Computed values

Calculations on SrMn2N3 in Cmcm (-0.75% biaxial strain in the (010) plane) with r2SCAN yield a maximum first-shell bond length around manganese of 1.890 Å and an out-of-plane strain ε⊥ for the (010) orientation of 0.593 %. With PBEsol, we obtain for orthorhombic CoFe14Mn in Cmmm, No. 65 a maximum first-shell bond length around manganese of 2.415 Å. With PBEsol, we obtain for MnB4 in Immm (+1.5% biaxial strain in the (001) plane) a maximum first-shell bond length around manganese of 2.204 Å and an out-of-plane strain ε⊥ for the (001) orientation of -0.234 %. With PBEsol, we obtain for orthorhombic Ga3Co4Mn in Pmmm, No. 47 ((100) plane strained biaxially by +2.4%) a maximum first-shell bond length around manganese of 2.862 Å and an out-of-plane strain ε⊥ for the (100) orientation of -2.943 %. Calculations on orthorhombic dimanganese boride in Fddd, No. 70 with r2SCAN yield a maximum first-shell bond length around manganese of 2.666 Å. Calculations on Mn2Mo2Cr3Ru in Pmmm (at 3 GPa) with PBEsol (remark: doubtful) yield a maximum first-shell bond length around manganese of 2.957 Å and a ΔV/V0 of -1.600 %. With PBEsol, we obtain for orthorhombic FeMn3Nb4 in Pmmm, No. 47 ((010) plane strained biaxially by -1.6%) a maximum first-shell bond length around manganese of 2.638 Å and an out-of-plane strain ε⊥ for the (010) orientation of 1.728 %. With PBEsol, we obtain for monoclinic Pt3Fe4Mn in Pm, No. 6 ((001) plane strained biaxially by -2%) a maximum first-shell bond length around manganese of 2.788 Å and an out-of-plane strain ε⊥ for the (001) orientation of 1.453 %.